Computed values

MoZn [Amm2] by r2SCAN+rVV10 => bulk modulus B_0 165 GPa
Fe2W2MoO12 [C2/c] by r2SCAN+U => ΔV/V_0 on Li insertion -5.8 %, average Li intercalation voltage 2.93 V, E_hull of the Li-filled phase (that phase excluded from the hull) 54 meV atom⁻¹, incorporated Li content x (atoms/f.u.) 1, average binding energy per Li atom in the voids 2.93 eV
Ba2CaB2N4 [C2/m] by HSE => calculated energy band gap 3.22 eV
Pb2Ta2O7 [C2/c] by HSE => calculated energy band gap 3.29 eV
ZnGa2GeN4 [I-4] by r²SCAN => E_form -0.48 eV per atom
PuO2(SO4) [P21/c] by HSE => calculated direct gap E_g^dir 3.04 eV
LaAuSn [F-43m] by r²SCAN => V/N 28.2 Å3/atom
LuNi4 [P3112] by r²SCAN => bulk modulus B_0 164 GPa
Ga4Cr5Se12 [P2/m] by r2SCAN+rVV10 => E_form -0.73 eV per atom
HfSi2N4 [R-3m] by HSE => calculated direct gap E_g^dir 3.41 eV, calculated band gap including spin-orbit coupling 2.74 eV
NaBa2SrCaB3N6 [C2/m], (13-1) surface plane by r²SCAN (remark: may be polar) => surface energy σ 1.06 J m⁻²
TaIr3Pd2 [P-3m1], (0001) surface plane by r²SCAN => surface energy σ 1.50 J m⁻²
AlIrTa2O8 [P-421m], (110) surface by r²SCAN => ionization energy 6.14 eV
Nb10S16F3 [P3m1] by r2SCAN+rVV10 => bulk modulus B_0 75 GPa
CrNb2Mo2O14 [Cm] by r2SCAN+rVV10 => V/N 12.9 Å3/atom
LiCaMgInTe4 [I-4] by r2SCAN+rVV10 => shear modulus μ 7 GPa, E 20 GPa
Ba4P2S [I-42d], (001) surface by r2SCAN+rVV10 => surface energy σ 0.74 J m⁻²
MoO2 [I4/m] by r2SCAN, with faces that a learned potential relaxed and DFT didn't => E_f (5 nm NP, from slabs relaxed by MLIP, not DFT) -1.891 eV per atom
Mg8ThSi7F48 [R-3], (01-12) surface plane by r²SCAN => surface energy σ 0.43 J m⁻²
Rh4Pd2Be5 [Cmmm], (010) surface by RPBE => E_ads(O) from RPBE -0.47 eV, E_ads(N) from RPBE -0.08 eV, RPBE adsorption energy of N relative to that of O 0.38 eV
RbSr2GdSn12O16 [P3] by r²SCAN (remark: the magnetic order is undecided) => net magnetization 0.22 μB/atom
Cr2Mn2SiB4 [Immm] by r²SCAN => calculated energy band gap 0.00 eV
zinc-blende CoO [F-43m] by r2SCAN+U+rVV10 => maximum atomic magnetic moment μ_max 2.43 μB, volume magnetization μ_0M 0.00 T, magnetic energy difference ΔE = E_other − E_FM (lowest-energy other order) -95.2 meV per magnetic atom [experiment: CoO (NaCl type, Fm-3m): ordered moment 3.8 μB (for Co, extrapolated to 0 K)]
MgIn4Sn2Te5I4 [P3m1] by r²SCAN => net magnetization 0.00 μB/atom